{"formula": "amorphous gallium zinc oxide with an atomic Ga:Zn ratio of 1:5", "case": "O atom (neighbours Zn at 1.91 Å (which has 4 O), Zn at 1.97 Å (4 O), Zn at 1.99 Å (4 O), Zn at 2.05 Å (5 O)), defect-free, melt-quenched sample 1, broadened by 1 eV, energy scale aligned to the experimental peak of ZnO", "xc": "r2SCAN with a full core hole", "remark": "such values missed their lab check; a learned potential made the glass", "onset energy of the oxygen K-edge NEXAFS spectrum at the 0.25 Mb level [eV]": 532.03, "center of mass of the O K-edge XAS spectrum between 528 and 548 eV [eV]": 538.64, "O K-edge XAS peak position (1st of 2 peaks) [eV]": 534.7, "O K-edge photoabsorption peak location (no. 2 of 2) [eV]": 537.3}
{"formula": "amorphous indium gallium zinc oxide with an atomic ratio of In:Ga:Zn = 2:2:1", "case": "O atom (neighbours Ga at 1.89 Å (which has 4 O), Zn at 2.00 Å (4 O), Ga at 2.03 Å (5 O), In at 2.24 Å (6 O)), defect-free, melt-quenched sample 7, broadened by 1 eV, energy scale aligned to the experimental peak of ZnO", "xc": "LAK with a full core hole on r2SCAN geometries", "remark": "such values missed their lab check; a learned potential made the glass", "onset energy of the oxygen K-edge NEXAFS spectrum at the 0.25 Mb level [eV]": 532.71, "center of mass of the O K-edge XAS spectrum between 528 and 548 eV [eV]": 538.53, "O K-edge XAS peak position (1st of 3 peaks) [eV]": 535.5, "O K-edge photoabsorption peak location (no. 2 of 3) [eV]": 538.5, "energy of the 3rd of 3 peaks in the O K-edge XAS spectrum [eV]": 541.8}
{"formula": "amorphous gallium zinc oxide with an atomic Ga:Zn ratio of 1:2", "case": "O atom (of those within 4 Å) whose 1s level changes most at an O vacancy (charge +2)", "xc": "LAK with a full core hole on r2SCAN geometries", "remark": "such values missed their lab check; a learned potential made the glass; most sites include a lasting rearrangement of the glass", "O K-edge XAS onset energy averaged over 31 sites (at a cross section of 0.25 Mb, broadened by 1 eV, aligned to the experimental ZnO peak) [eV]": 532.03, "minimum O K-edge absorption onset over 31 sites (cross-section threshold 0.25 Mb, 1 eV broadening, calibrated to the measured ZnO peak) [eV]": 530.70, "O K-edge onset (σ = 0.25 Mb, 1 eV broadening, calibrated to expt. ZnO peak, max. of 31 sites) [eV]": 532.95, "1σ(E_onset) for O K-edge absorption over 31 sites [eV]": 0.51, "average O K-edge XAS onset for the 5 atoms with 2 Ga and 1 Zn nearest neighbors (σ_abs = 0.25 Mb, 1 eV broadening, calibrated against the measured peak of ZnO) [eV]": 532.30, "average O K-edge XAS onset for the 4 atoms with 2 Ga and 2 Zn nearest neighbors (σ_abs = 0.25 Mb, 1 eV broadening, calibrated against the measured peak of ZnO) [eV]": 532.46}
{"formula": "amorphous indium zinc oxide with an atomic In:Zn ratio of 1:1", "case": "O atom (neighbours Zn at 1.93 Å (which has 4 O), In at 2.03 Å (4 O), Zn at 2.05 Å (5 O), Zn at 2.08 Å (4 O); 2.42 Å from the defect) at an O vacancy (charge +2; the missing O was bonded to 2 In and 2 Zn; nearest metals In at 2.4 Å, In at 2.7 Å, Zn at 2.7 Å, Zn at 2.7 Å and Zn at 2.7 Å), broadening of 1 eV, energy axis shifted so the ZnO peak matches experiment", "xc": "r2SCAN with half a core hole", "remark": "such values missed their lab check; a learned potential made the glass", "onset energy of the oxygen K-edge NEXAFS spectrum at the 0.25 Mb level [eV]": 531.05, "center of mass of the O K-edge XAS spectrum between 528 and 548 eV [eV]": 538.68, "O K-edge XAS peak position (1st of 2 peaks) [eV]": 536.2, "O K-edge photoabsorption peak location (no. 2 of 2) [eV]": 541.0}
{"formula": "amorphous indium gallium zinc oxide with an atomic ratio of In:Ga:Zn = 1:1:2", "case": "O atom (neighbours Zn at 1.98 Å (which has 4 O), Zn at 1.99 Å (4 O), In at 2.18 Å (6 O), In at 2.18 Å (6 O)), defect-free, melt-quenched sample 8, broadened by 1 eV, energy scale aligned to the experimental peak of ZnO", "xc": "r2SCAN with half a core hole", "remark": "such values missed their lab check; a learned potential made the glass", "onset energy of the oxygen K-edge NEXAFS spectrum at the 0.25 Mb level [eV]": 531.88, "center of mass of the O K-edge XAS spectrum between 528 and 548 eV [eV]": 538.81, "O K-edge XAS peak position (1st of 3 peaks) [eV]": 533.4, "O K-edge photoabsorption peak location (no. 2 of 3) [eV]": 537.7, "energy of the 3rd of 3 peaks in the O K-edge XAS spectrum [eV]": 539.6}
{"formula": "amorphous indium gallium zinc oxide with an atomic ratio of In:Ga:Zn = 1:2:1", "case": "mean spectrum of 8 random O atoms, defect-free, melt-quenched sample 5, broadened by 1 eV, energy scale aligned to the experimental peak of ZnO", "xc": "r2SCAN with a full core hole", "remark": "such values missed their lab check; a learned potential made the glass", "onset energy of the oxygen K-edge NEXAFS spectrum at the 0.25 Mb level [eV]": 532.34, "center of mass of the O K-edge XAS spectrum between 528 and 548 eV [eV]": 538.74, "energy position E_max of the only O K-edge XAS maximum [eV]": 534.5}
{"formula": "InGaZnO4 in a low-density amorphous state at 5.53 g/cm³", "case": "O atom (of a hydroxyl; neighbours Zn at 1.96 Å (which has 5 O), Ga at 2.10 Å (5 O), Zn at 2.40 Å (5 O); H at 0.973 Å; 0.97 Å from the defect) at interstitial H (charge +1; as a hydroxyl; nearest metals Zn at 2.4 Å, Ga at 2.7 Å, Zn at 2.8 Å, Ga at 2.8 Å and Zn at 2.9 Å), broadening of 1 eV, energy axis shifted so the ZnO peak matches experiment", "xc": "LAK with a full core hole on r2SCAN geometries", "remark": "such values missed their lab check; a learned potential made the glass", "onset energy of the oxygen K-edge NEXAFS spectrum at the 0.25 Mb level [eV]": 533.19, "center of mass of the O K-edge XAS spectrum between 528 and 548 eV [eV]": 539.25, "O K-edge XAS peak position (1st of 3 peaks) [eV]": 535.4, "O K-edge photoabsorption peak location (no. 2 of 3) [eV]": 539.5, "energy of the 3rd of 3 peaks in the O K-edge XAS spectrum [eV]": 542.6}
{"formula": "amorphous Ga-Zn oxide (Ga:Zn = 5:1)", "case": "O atom (neighbours Ga at 1.84 Å (which has 4 O), Ga at 1.91 Å (5 O), Ga at 1.98 Å (5 O)), defect-free, quenched sample 5, 1 eV broadening, energy scale calibrated to ZnO's measured peak", "xc": "r2SCAN with a full core hole", "remark": "such values missed their lab check; a learned potential made the glass", "onset energy of the oxygen K-edge NEXAFS spectrum at the 0.25 Mb level [eV]": 532.80, "center of mass of the O K-edge XAS spectrum between 528 and 548 eV [eV]": 539.00, "O K-edge XAS peak position (1st of 3 peaks) [eV]": 534.5, "O K-edge photoabsorption peak location (no. 2 of 3) [eV]": 539.0, "energy of the 3rd of 3 peaks in the O K-edge XAS spectrum [eV]": 545.1}
{"formula": "amorphous indium gallium zinc oxide with an atomic ratio of In:Ga:Zn = 1:4:1", "case": "O atom (neighbours Ga at 1.87 Å (which has 4 O), Ga at 1.92 Å (5 O), Ga at 1.94 Å (4 O), In at 2.62 Å (6 O)), defect-free, melt-quenched sample 2, broadened by 1 eV, energy scale aligned to the experimental peak of ZnO", "xc": "r2SCAN with a full core hole", "remark": "such values missed their lab check; a learned potential made the glass", "onset energy of the oxygen K-edge NEXAFS spectrum at the 0.25 Mb level [eV]": 533.31, "center of mass of the O K-edge XAS spectrum between 528 and 548 eV [eV]": 538.61, "O K-edge XAS peak position (1st of 2 peaks) [eV]": 535.0, "O K-edge photoabsorption peak location (no. 2 of 2) [eV]": 537.6}
{"formula": "amorphous In-Ga-Zn oxide (In:Ga:Zn = 2:1:2)", "case": "O atom (of those within 4 Å) whose 1s level changes most at an O vacancy (charge 0)", "xc": "r2SCAN with half a core hole", "remark": "such values missed their lab check; a learned potential made the glass; some sites may ionize in a larger cell; some sites include a lasting rearrangement of the glass", "O K-edge XAS onset energy averaged over 27 sites (at a cross section of 0.25 Mb, broadened by 1 eV, aligned to the experimental ZnO peak) [eV]": 531.70, "minimum O K-edge absorption onset over 27 sites (cross-section threshold 0.25 Mb, 1 eV broadening, calibrated to the measured ZnO peak) [eV]": 530.72, "O K-edge onset (σ = 0.25 Mb, 1 eV broadening, calibrated to expt. ZnO peak, max. of 27 sites) [eV]": 532.74, "1σ(E_onset) for O K-edge absorption over 27 sites [eV]": 0.52, "mean O K-edge absorption onset over the 5 sites bonded to 2 In, 1 Ga and 1 Zn (cross-section threshold 0.25 Mb, 1 eV broadening, calibrated to the measured ZnO peak) [eV]": 531.54}
{"formula": "amorphous gallium zinc oxide with an atomic Ga:Zn ratio of 1:1", "case": "O atom (neighbours Ga at 1.84 Å (which has 4 O), Zn at 1.93 Å (4 O), Zn at 2.12 Å (4 O), Zn at 2.20 Å (4 O)), defect-free, melt-quenched sample 8, broadened by 1 eV, energy scale aligned to the experimental peak of ZnO", "xc": "r2SCAN with half a core hole", "remark": "such values missed their lab check; a learned potential made the glass", "onset energy of the oxygen K-edge NEXAFS spectrum at the 0.25 Mb level [eV]": 532.52, "center of mass of the O K-edge XAS spectrum between 528 and 548 eV [eV]": 538.88, "O K-edge XAS peak position (1st of 4 peaks) [eV]": 535.3, "O K-edge photoabsorption peak location (no. 2 of 4) [eV]": 537.0, "energy of the 3rd of 4 peaks in the O K-edge XAS spectrum [eV]": 541.7, "energy position of peak 4 of 4 in the O K-edge X-ray absorption near-edge structure [eV]": 545.6}
{"formula": "amorphous indium gallium zinc oxide with an atomic ratio of In:Ga:Zn = 2:1:1", "case": "O atom (neighbours Ga at 1.89 Å (which has 3 O), Zn at 1.98 Å (4 O), In at 2.09 Å (5 O); 2.6 Å from the defect) at an O vacancy (charge 0; the missing O was bonded to 2 In and 1 Ga; nearest metals Ga at 1.6 Å, In at 1.7 Å, In at 2.2 Å, Zn at 3.8 Å and In at 3.9 Å), broadening of 1 eV, energy axis shifted so the ZnO peak matches experiment", "xc": "r2SCAN with a full core hole", "remark": "such values missed their lab check; a learned potential made the glass", "onset energy of the oxygen K-edge NEXAFS spectrum at the 0.25 Mb level [eV]": 530.96, "center of mass of the O K-edge XAS spectrum between 528 and 548 eV [eV]": 538.40, "O K-edge XAS peak position (1st of 4 peaks) [eV]": 533.3, "O K-edge photoabsorption peak location (no. 2 of 4) [eV]": 535.7, "energy of the 3rd of 4 peaks in the O K-edge XAS spectrum [eV]": 537.7, "energy position of peak 4 of 4 in the O K-edge X-ray absorption near-edge structure [eV]": 541.5}